First-principles data

Al-Sc compound Al3Sc in Pm-3m, #221, L12 structure, in shear on (110) along [001], other stresses relaxed
functional: DFT (r2SCAN)
remark: past the first instability in r2SCAN
d(Al–Sc) of the most stretched bond at shear strain γ = 24.5%: 3.212 Å
d(Al–Sc) of the most stretched bond at shear strain γ = 28%: 3.269 Å
d(Al–Sc) of the most stretched bond at shear strain γ = 31.5%: 3.330 Å
d(Al–Sc) of the most stretched bond at shear strain γ = 35%: 3.389 Å
d(Al–Sc) of the most stretched bond at shear strain γ = 38.5%: 3.450 Å